crystal  symmetry  system  functional  result
Sr₄SeTeS₂  Cmmm  -  LDA+SOC  average volume per atom 28.8 Å3/atom
copper lead telluride Cu₂PbTe₃  Imm2  -  HSE  formation energy from the elements -0.18 eV per atom
barium strontium nickel silicide BaSr₃Ni₄Si₄  I4mm  +2.25% biaxial strain in the (100) plane, other dimensions held  r²SCAN  density of states within about 0.4 eV of the Fermi energy 0.671 states/eV per atom; strain energy per atom 5.344 meV/atom; mean in-plane stress σ_∥ (positive = tensile) 1.491 GPa
barium tantalum tin oxide Ba₂TaSnO₆  P4/mmm  -1.5% uniaxial strain along [110]  TM  average volume per atom 14.5 Å3/atom